Computed values

baddeleyite-type hafnium(IV) oxide, B replacing Hf, charge 0, spin 1/2, about C1 symmetry, nucleus: O with 3 Hf at 2.11 to 2.23 Å and 1 O at 2.19 Å, with the most spin
functional: r2SCAN on HSE06 geometries
¹⁷O quadrupole coupling constant: -9.76 MHz
integrated spin magnetization in the atom's Voronoi volume: 0.617 electrons